First-principles data

According to PET-OMat-S (machine-learned potential), ordered Sc0.5In0.5N (P4/mmm) has a V/N of 12.3 Å3/atom.
At the GGA-PBEsol level, Ge4N8SiSn (R3m) (+1% equibiaxial strain in (0001)) shows a V/N of 10.4 Å3/atom.
According to PET-MAD-S 1.6+D3(BJ) (machine-learned potential), BaCaO6Ti2 (P4/mmm) (-0.75% equibiaxial strain in (001)) has a V/N of 11.8 Å3/atom.
At the GGA-PBEsol level, Co6CuRhTa4 (Cm) (-2.4% equibiaxial strain in (100)) shows a V/N of 12.4 Å3/atom.
According to rigid-ion Morse (force field), O8Si2SnTi (P3) (at 4 GPa) has a V/N of 18.5 Å3/atom.
According to RPBE+D3, BiLi3 (P63/mmc) has a V/N of 20.4 Å3/atom.
According to r²SCAN, GaO6Sc3 (R3) has a V/N of 11.2 Å3/atom.
According to PET-OMAD-S (machine-learned potential), ordered Ta1.5Nb1.5Ga (Pmm2) ([100] axis strained uniaxially by -3%) has a V/N of 16.6 Å3/atom.
At the GGA-PBEsol level, AsGa4N3 (P3m1) shows a V/N of 13.7 Å3/atom.
At the GGA-PBE level, Ba2O6PbSn (P4/mmm) (P4/mmm-ordered, unlike-pair fraction 67%) shows a V/N of 15.5 Å3/atom.
At the r²SCAN level, NbSi8Ti2Zr (Amm2) shows a V/N of 15.0 Å3/atom.
According to SevenNet-0 (machine-learned potential), AlLiO6Ti2 (P4/mmm) has a V/N of 11.2 Å3/atom.